Task: estimate the RPBE//rev-vdW-DF2 result for the reaction (MeCp)* + O* → cyclo[C(CH2)CHCHCHCH]* + OH* on Ru(0001) (remark: not checked against measurements).
Answer: ΔrE for separately adsorbed species 0.25 eV

Task: estimate the rev-vdW-DF2 result for the elementary step CH2CHCH2* + * → CH2CHCH* + H* on Mo(110) (remark: not checked against measurements).
Answer: ΔrE for separately adsorbed species -0.37 eV